{"formula": "Na3AsO3S", "sg": "R3c", "xc": "r2SCAN", "calculated least direct gap [eV]": 3.91}
{"formula": "Ba2AgO2Cl", "sg": "R-3m", "xc": "HSE06", "calculated least direct gap [eV]": 4.06, "calculated band gap with spin-orbit coupling [eV]": 4.02}
{"formula": "MgInAlO4", "sg": "P4122", "xc": "HSE06", "calculated least direct gap [eV]": 4.16, "calculated band gap with spin-orbit coupling [eV]": 4.16}
{"formula": "Sc3NTe3", "sg": "P21/c", "xc": "HSE06", "calculated least direct gap [eV]": 1.29, "calculated band gap with spin-orbit coupling [eV]": 1.09, "calculated least direct gap with spin-orbit coupling [eV]": 1.11}